compound & symmetry & theory & remark & result \\
\hline
P3Sb & No. 6 & DFT (PBEsol) & - & density of electronic states g(E) within roughly 0.2 eV on either side of the Fermi level 0.201 states/eV per atom; G_H 27.15 GPa; modulus of elasticity (Hill average) 69.55 GPa; Poisson's ratio (Hill) 0.281; aggregate compressional wave velocity V_P 4.476 km s⁻¹; isotropic aggregate V_S 2.471 km s⁻¹ \\
In2PSb & No. 160 & DFT (PBE) & doubtful & density of electronic states g(E) within roughly 0.2 eV on either side of the Fermi level 0.047 states/eV per atom \\
InKS2 & No. 166 & TASK & - & hole effective mass (harmonic mean over directions) 0.755 mₑ \\
Al2LaLuO6 & No. 121 & PW91 & - & computed bandgap 3.85 eV \\